First-principles data

Mn5FeCo6 in Cmmm, (131) surface by r²SCAN -> surface energy 2.42 J/m2
Ag2ZnSnTeS3 in No. 8, (111) face by r2SCAN+rVV10 -> surface energy 0.53 J/m2